Calculated properties

W-N bond breaking at the oxidized surface of tungsten nitride (modeled by the cluster WO2(OH)-NHWO2OH) by an aqueous F⁻ etchant, pathway with the entering group first bound to the metal, at 1 M etchant with 3 more explicit waters by ωB97M-V/C-PCM//B3LYP-D4 (remark: this method missed its lab check; the metal has fewer neighbors than in many solids, so may react far more easily than its film; the metal may hold too few waters; ωB97M-V's barriers on metals are below measured ones; forms with a further bridge, which can be much lower, were left out) => ΔG‡ at 25 °C (maximum rise in G from the reactants or any prior minimum) 52.8 kJ mol⁻¹, per-bond log10 TST rate (rate in s⁻¹) for 1 M etchant at T = 25 °C 3.5
Si-H oxidation of SiH3-H by ClO⁻(aq), microsolvated by 3 additional waters, etchant at 1 mol L⁻¹, alternative to the lowest-energy path found, oxidation in a single step by ωB97M-V/SMD//B3LYP-D4 (remark: this method missed its lab check; only the oxidant's O transfer was searched, and its Cl transfer may be much faster) => ΔG‡ at 25 °C (maximum rise in G from the reactants or any prior minimum) 98.3 kJ mol⁻¹
the aqueous cleavage of the Si-O bond of SiF3-OSi(OH)3 (a cluster model of SiO2) by H3PO4, 1 further explicit water, etchant at 1 mol/L, associative path by r2SCAN-D4/SMD//B3LYP-D4 (remark: this method missed its lab check) => ΔG‡ at 25 °C (maximum rise in G from the reactants or any prior minimum) 43.5 kJ mol⁻¹, per-bond log10 TST rate (rate in s⁻¹) for 1 M etchant at T = 25 °C 5.2
the aqueous cleavage of the Ge-Ge bond of GeH2(OH)-GeH3 (a cluster model of germanium) by HF with H3O⁺, 3 further explicit waters, etchant at 1 mol/L, its parts already together, direct path with no adduct by ωB97M-V/C-PCM//B3LYP-D4 (remark: this method missed its lab check; ωB97M-V's barriers for Ge and SiGe are far above those from measured etch rates) => ΔG‡ at 25 °C (maximum rise in G from the reactants or any prior minimum) 177.8 kJ mol⁻¹, per-bond log10 TST rate (rate in s⁻¹) for 1 M preassociated etchant at T = 25 °C -18.4
aqueous-phase Ge–F scission of Ge(OH)3-F by the HF2⁻ ion, 3 added explicit waters, c(etchant) = 1 mol/L, along the associative path by r2SCAN-D4/SMD//B3LYP-D4 (remark: this method missed its lab check) => ΔG‡ at 25 °C (maximum rise in G from the reactants or any prior minimum) 25.9 kJ mol⁻¹, per-bond log10 TST rate (rate in s⁻¹) for 1 M etchant at T = 25 °C 8.3
the aqueous oxidation of the Si-H bond of SiH3-H by H2O2 with HCl, 3 further explicit waters, etchant at 1 mol/L, its parts already together, one-step oxidation by PBE0-D3(BJ)/SMD//B3LYP-D4 (remark: this method missed its lab check; another saddle is lower in this method) => ΔG‡ at 25 °C (maximum rise in G from the reactants or any prior minimum) 134.9 kJ mol⁻¹, per-bond log10 TST rate (rate in s⁻¹) for 1 M preassociated etchant at T = 25 °C -10.8
the aqueous oxidation of the Si-Si bond of Si(SiH3)(OH)2-SiH3 (a cluster model of silicon) by H2SO5, 3 further explicit waters, etchant at 1 mol/L, its parts already together, one-step oxidation by ωB97M-V/C-PCM//B3LYP-D4 (remark: this method missed its lab check) => ΔG‡ at 25 °C (maximum rise in G from the reactants or any prior minimum) 97.1 kJ mol⁻¹, per-bond log10 TST rate (rate in s⁻¹) for 1 M preassociated etchant at T = 25 °C -4.2
Si nitride Si-N scission by H3PO4 (Si(NH2)2(OH)-NHSiH3 cluster, aqueous phase), no additional explicit waters, 1 M etchant, associative pathway by LC-ωPBE-D3(BJ)/SMD//B3LYP-D4 (remark: this method missed its lab check; probably overstates the barrier, as another protonated group would leave first; ωB97M-V's Si-N barriers are far below those from measured etch rates) => ΔG‡ at 25 °C (maximum rise in G from the reactants or any prior minimum) 47.6 kJ mol⁻¹, per-bond log10 TST rate (rate in s⁻¹) for 1 M etchant at T = 25 °C 4.5